## Zr4Li7N7 (P3m1), neutral N monovacancy
r²SCAN results
change in total cell magnetization due to one vacancy: 0.00 μ_B

## half-Heusler ZnLiN, neutral N monovacancy
r²SCAN results
change in total cell magnetization due to one vacancy: 0.00 μ_B

## TaZrCuS5 (Cmc21), neutral Cu monovacancy
r²SCAN results
change in total cell magnetization due to one vacancy: 0.00 μ_B

## Hf2CN (R-3m), neutral N monovacancy
r²SCAN results
change in total cell magnetization due to one vacancy: 0.00 μ_B

## Ba3GeTe5 (I4/mcm), neutral Ge monovacancy
r2SCAN+rVV10 results
change in total cell magnetization due to one vacancy: 0.00 μ_B

## Pd5TcTi2 (Pmmm), neutral Ti monovacancy
r²SCAN results
change in total cell magnetization due to one vacancy: 1.73 μ_B

## Hf4Ca3SrO12 (Pm), neutral O monovacancy
r²SCAN results
change in total cell magnetization due to one vacancy: 0.00 μ_B

## OsW7C8 (P-6m2), neutral C monovacancy
r²SCAN results
change in total cell magnetization due to one vacancy: 0.00 μ_B

## Cd2Ca4As2Te3 (P-3m1), neutral Te monovacancy
r2SCAN+rVV10 results
change in total cell magnetization due to one vacancy: 0.00 μ_B

## WTaN (P4/nmm), neutral N monovacancy
r²SCAN results
change in total cell magnetization due to one vacancy: 0.00 μ_B

## PtNiW (C2/c), neutral Ni monovacancy
r²SCAN results
change in total cell magnetization due to one vacancy: 0.00 μ_B

## LaSr3AsTe2Se (R3m), neutral Se monovacancy
r2SCAN+rVV10 results
change in total cell magnetization due to one vacancy: 0.00 μ_B

## U7ThMn2N16 (Amm2), neutral N monovacancy
r²SCAN results
change in total cell magnetization due to one vacancy: 3.12 μ_B

## Ti8BaNa6O20 (R-3), neutral O monovacancy
r2SCAN+U results
change in total cell magnetization due to one vacancy: 0.00 μ_B

## In2MgPbNa4Se2S6 (P2/m), neutral In monovacancy
r²SCAN results
change in total cell magnetization due to one vacancy: 0.00 μ_B

## LuAlB2O6 (R-3), neutral O monovacancy
r²SCAN results
change in total cell magnetization due to one vacancy: 0.00 μ_B

## CuRh2Fe (Fm-3m), neutral Fe monovacancy
r²SCAN results
change in total cell magnetization due to one vacancy: 3.41 μ_B

## Hf2Dy2O7 (Fd-3m), neutral O monovacancy
r²SCAN results
remark: 4f moments left out
change in total cell magnetization due to one vacancy: 0.00 μ_B

## Sc4BaK3AsSe7 (Cm), neutral Se monovacancy
r²SCAN results
change in total cell magnetization due to one vacancy: 0.00 μ_B

## Mg2Ag2SrLi4Na3Te8 (C2/m), neutral Ag monovacancy
r²SCAN results
change in total cell magnetization due to one vacancy: 0.00 μ_B

## TaRbTeO6 (P2/c), neutral O monovacancy
HSE results
change in total cell magnetization due to one vacancy: 0.00 μ_B

## BiNaTeS (P4/nmm), neutral Te monovacancy
r2SCAN+rVV10 results
change in total cell magnetization due to one vacancy: 0.00 μ_B

## TiBe5N4 (Pmma), neutral N monovacancy
r²SCAN results
change in total cell magnetization due to one vacancy: 1 μ_B

## KTl3Cr2V2Cl10F2 (P1), neutral V vacancy
r²SCAN results
change in total cell magnetization due to one vacancy: 4.27 μ_B